Calculated properties

According to MACE-MPA-0 (machine-learned potential), NbZrBa2O6 [#123] has an energy of formation of -3.13 eV/atom.
According to MACE-MPA-0 (machine-learned potential), CrN [#139] (biaxially strained by +1.2% in the (001) plane) has an energy relative to the unstrained cell of 2.398 meV/atom and a mean in-plane stress, positive in tension of 3.509 GPa.
According to PBE, W2CoFeO8 [#3] (biaxially strained by +1% in the (001) plane) has a net moment of 0.58 μB/atom.
According to PBEsol, Mo3Nb2HfN6 [#156] (ε_[1-100] = -1.5%, uniaxial) has a density of states within about 0.4 eV of the Fermi level of 0.369 states/eV per atom, an energy relative to the unstrained cell of 3.079 meV/atom and a uniaxial stress, positive in tension of -6.553 GPa.